Calculated properties

When T2-Mo<sub>5</sub>B<sub>2</sub>Si (+2.4% biaxial strain in the (001) plane, other dimensions held) is calculated with r2SCAN+SOC, the N(E) within ~0.4 eV of E<sub>F</sub> is 0.624 states/eV per atom. When InAlO<sub>3</sub> in C2/m, monoclinic is calculated with GGA-PBEsol (remark: doubtful), the hole effective mass (harmonic mean over directions) is 0.863 mₑ. When HfZrSnS<sub>6</sub> in P3m1, trigonal is calculated with GGA-PBE, the N(E) within ~0.2 eV of E<sub>F</sub> is 0.389 states/eV per atom. When Y2Sc4AlN7 in R3m is calculated with GGA-PBE, the D<sub>calc</sub> is 4.773 g/cc, the mean NN distance is 2.275 angstrom, the length of lattice vector a is 3.243 angstrom, the cell length c is 55.31 angstrom and the average of the 6 shortest interatomic distances from the Al site is 2.183 angstrom.